Computed values

crystal	space group	case	theory	remark	result
Si at the Σ11 (332)[1-10] symmetric tilt grain boundary in bcc Mo	-	one solute atom per 0.93 nm²	DFT-r2SCAN	this method missed its lab check	ΔE_seg for the most stable segregation site, bulk Mo substitutional reference (negative = attractive) -0.68 eV
elemental silicon	-	(Ge_Si–Siᵢ) defect complex, -1 charge state, S = 1/2, symmetry close to Cs	DFT-HSE06	probably depends on the cell's size; sensitive to the k-mesh	total net spin on germanium atoms 0.13 electrons; total net spin on silicon atoms 0.87 electrons
2H-tungsten(IV) selenide	-	(N_Se–Nb_W) defect complex, 2H phase, experimental lattice parameters, 0 charge state, Cs symmetry	RPBE	-	⟨d(N–W)⟩ over 2 W neighbors of the defect N 1.999 angstrom
amorphous SiO₂ with 4.1 OH/nm²	-	band of the O-H stretch of hydrogen-bonded OH bonded to Si (the 3rd highest in wavenumber of 3 such; one mode per cell) at the reacting site before the step O-H* + SiMe3Cl → O-SiMe3* + HCl, in-plane cell area of 1.5 nm²	rev-vdW-DF2	such values missed their lab check in r2SCAN+rVV10; one small patch, and a learned potential made the glass	harmonic vibrational frequency 3372 cm⁻¹
amorphous InGaZnO4 (cooled at 3 K/ps)	-	O atom (bonded to 1 Ga and 2 Zn at 1.87 to 2.03 Å), defect-free, quenched sample 4	DFT-r2SCAN	such values missed their lab check; a learned potential made the glass	C_Q(¹⁷O) -1.34 MHz; η (EFG) 0.74
adsorbate-free Ru(0001)	-	surface Ru atom (bonded to 9 Ru, and to 2 C and Mg of the adsorbate; 0.1 Å above the adsorbate-free surface's top heavy atom; one of 2 alike) beside intact adsorbed MgCp2, adsorbed at an areal density of 0.99/nm²	r²SCAN+rVV10	partly dissociated, with a bond stretched by over 18%	shortest Ru–Ru bond length 2.63 angstrom; Ru-Ru bond length (max) 2.78 angstrom; length of the shortest ruthenium–carbon bond to the adsorbate 2.44 angstrom; distance from Ru to its farthest bonded C neighbour in the adsorbate 2.46 angstrom; Ru–Mg(ads) bond length 3.12 angstrom
non-crystalline HfO₂	-	one H2O molecule, energetically preferred site in one glass model, centered 2.45 Å from the nearest atom of the unperturbed network, closest approach H–O at 1.56 Å	rev-vdW-DF2 on r²SCAN+rVV10 geometries	not checked against measurements; a learned potential made the glass; for the intact gas, which may also react with the glass	solution energy E_sol (gas-phase reference, negative = bound) -1.09 eV
dititanium nitride	P4₂/mnm	fluorine interstitial migration, parallel to [001], where diffusion is fastest, HF and H₂ partial pressures of 1 bar each, dilute-solution approximation, ignoring compound formation	r²SCAN+rVV10 + harmonic transition-state theory on rescaled r²SCAN geometries and vibrations	not checked against measurements	log10 permeability in atoms/(m·s) at 400 °C 17.6; log10 permeability in atoms/(m·s) at 800 °C 17.6
C5H7O2* (acac) → CH₃CCHC(CH₃)O* + O* on mixed Al/Sc-terminated Al₃Sc(111)	-	acac: acetylacetonate	r²SCAN+rVV10//rev-vdW-DF2	the same calculation in rev-vdW-DF2 missed its lab check	ETS − EIS, with the adsorbed reactant as initial state 0.28 eV
vacancy of N in free-standing monolayer ZrNCl (β)	-	-	DFT-HSE06	such sites, shapes and spins missed their lab check	N_↑ − N_↓ (q = +2) 1 μB; N_↑ − N_↓ (q = +1) 0.0 μB
H-transfer step from adsorbed CH₃C(CH)O to the Rh(111) surface, CH₃C(CH)O* → CH₃C(C)O* + H*	-	-	optB88-vdW//rev-vdW-DF2	the same calculation in rev-vdW-DF2 missed its lab check	ETS − EIS, with the adsorbed reactant as initial state 0.67 eV
non-crystalline Al₂O₃	-	reaction Al-O + H2O → Al-OH + H-O of one molecule with one Al-O bond, at the bond with the most stable TS found	r²SCAN+rVV10	barely checked against measurements; a learned potential made the glass; probably about 0.2 eV too low, to judge by coupled cluster on molecules; the search is unsure in glasses with a metal	ΔE‡ relative to the molecule's lowest minimum beside the bond 0.11 eV
glassy phosphosilicate network of composition Si₃₂P₄O₇₄ with 0.125 P atoms per Si	-	one Xe atom	transition-state theory on PBE0-D3(BJ) on r²SCAN+rVV10 geometries	not checked against measurements; the glass is a bond-switching model; uncertain by an order of magnitude or more; a real film may be far more permeable; in some cells the gas only turns or shifts at the saddle, or counted from a lower form of the glass	dilute-gas permeability at 25 °C (log10 of the value in mol/(m s Pa), median of 5 cells) -52.6; dilute-gas permeability at 200 °C (log10 of the value in mol/(m s Pa), median of 5 cells) -38.5; dilute-gas permeability at 400 °C (log10 of the value in mol/(m s Pa), median of 5 cells) -31.4; dilute-gas permeability at 900 °C (log10 of the value in mol/(m s Pa), median of 5 cells) -24.1
bare β-Si3N4(0001)	-	etch step *NH + HCl(g) → Cl (on 1 Si) + *NH-H (HCl splitting its H-Cl bond; once the site has reacted with 1 HCl), 1.50 nm² cell	r²SCAN+rVV10	the surface is metastable, as it has a lower form; charges from the smooth valence density	total QTAIM charge of the gas-derived atoms with the reaction products adsorbed -0.24 e
aluminum–krypton neutral-atom pair in isolation	-	zero of energy at infinitely separated atoms, lowest electronic state obtained	scalar-relativistic ωB97M-V	not checked against measurements	interaction energy at a separation of 0.2 Å 8892.5 eV; interaction energy at a separation of 0.25 Å 5556.5 eV; interaction energy at a separation of 0.3 Å 3622.4 eV; interaction energy at a separation of 0.35 Å 2467.3 eV; interaction energy at a separation of 0.4 Å 1754.7 eV; interaction energy at a separation of 0.45 Å 1295.7 eV
amorphous InGaZnO_x (In/Ga/Zn molar ratio 1/1/2)	-	Ga atom (neighbours O at 1.82, 1.85, 1.85 and 1.86 Å; nearest metal Ga at 3.06 Å; 2.46 Å from the defect) at interstitial H (charge 0; as H on metal; nearest metals Zn at 1.7 Å, Ga at 2.0 Å, Zn at 2.3 Å, Ga at 2.5 Å and Ga at 3.4 Å)	DFT-r2SCAN	a learned potential made the glass; the structure isn't a minimum in HSE06; this method's Ga and In couplings were 30 to 70% too small in two measured radicals; the isotropic part lacks core polarization; this form is never the stable one in HSE06	Fermi contact term of the ⁶⁹Ga nucleus -32.4 MHz; principal ⁶⁹Ga hyperfine coupling constant of smallest magnitude -32.1 MHz; intermediate-magnitude ⁶⁹Ga A-tensor principal component -32.1 MHz; ⁶⁹Ga hyperfine coupling Azz (largest-magnitude principal value) -32.9 MHz
amorphous InGaZnO_x (In/Ga/Zn molar ratio 4/1/1)	-	O atom (bonded to 3 In; 3.88 Å from the defect) at interstitial H (charge -1; as a hydroxyl; nearest metals Ga at 2.5 Å, Zn at 2.7 Å, In at 2.7 Å, Zn at 3.1 Å and In at 3.2 Å)	HSE06 on r²SCAN geometries	such values missed their lab check; a learned potential made the glass; it may ionize in a larger cell; metals trap two of the electrons, and in HSE06 such forms are almost never as stable as charge +1	C_Q(¹⁷O) 5.35 MHz
reaction Mo((CH3)3CNH)((CH3)3CN)(NH3)* → Mo((CH3)3CN)(NH3)* + (CH3)3CNH* on Mo/N-terminated β-Mo2N(001)	-	-	harmonic transition-state theory on RPBE//rev-vdW-DF2	the program warned about an electronic state	log10(kf/s⁻¹) at 200 °C 1.2; log10(kf/s⁻¹) at 300 °C 3.3; log10(kf/s⁻¹) at 400 °C 4.7; log10 kb (s⁻¹ per site, unit coverages) at 300 °C 11.1
hydroxylated monoclinic ZrO2(-111), with 4.5 bridging OH per nm²	-	reaction O-[C5H13O2Si]* + MoO2Cl2 → O-MoOCl2(O[C5H13O2Si])* at a full inhibitor layer of trimethoxy(propyl)silane (bound by Si(nPr)(OMe)3 + H* → SiC5H13O2* + CH4O; 2.3 per nm²), 1.33 nm² cell	optB88-vdW//r²SCAN+rVV10	not checked against measurements; from a constrained structure, not a true saddle; the true top may be higher	ETS relative to the separated reactants 0.50 eV; activation energy Ea referenced to the adsorbed state 0.88 eV
gaseous GeMe3(OH)	-	name: hydroxytrimethylgermane	binary-encounter-Bethe (BEB) theory on Hartree-Fock orbitals with an ωB97M-V threshold	not checked against measurements	total electron impact ionisation cross-section at 70 eV 13.6 Å²; total electron impact ionisation cross-section at 100 eV 13.3 Å²; total electron impact ionisation cross-section at 200 eV 10.5 Å²; total electron impact ionisation cross-section at 500 eV 6.18 Å²; total electron impact ionisation cross-section at 1000 eV 3.74 Å²
the reaction SiCl2OCH(CH3)2* → CH3CH(CH3)O* + SiCl2* on Si-terminated C54-TiSi2(111)	-	-	rev-vdW-DF2	-	oxygen-silicon distance in the activated complex (bond being broken) 3.33 angstrom; rigid-slab imaginary frequency at the first-order saddle point, given as a positive number 66 cm⁻¹; Bader charge on the adsorbate in the transition state (net) -1.06 e; zero-point energy contribution to the forward activation barrier -0.03 eV
ZrSiO4	I41/amd	Ti on Zr's site, with the pure elements as reservoirs	r²SCAN with HSE06 band edges	not checked against measurements	energy of defect formation with the Fermi level at the gap centre 2.57 eV; most stable charge state with the Fermi level at midgap 0.00 e
MoSi2	I4/mmm	C11b structure, in hydrostatic tension	DFT-r2SCAN	-	negative pressure −P at an average linear strain of 12% 32.7 GPa; negative pressure −P at an average linear strain of 14% 32.0 GPa